Calculated properties

We ran ωB97M-V/SMD//B3LYP-D4 on the aqueous cleavage of the Si-O bond of Si(OH)2-O in the ring Si(OH)2O(SiH2O) (a cluster model of strained SiO2) by OH⁻ (3 further explicit waters, etchant at 1 mol/L, a second alternative to the lowest path found, associative path) (remark: this method missed its lab check) and found that its Gibbs energy barrier at 25 °C (largest rise from the reactants or any minimum reached first) is 42.3 kJ/mol.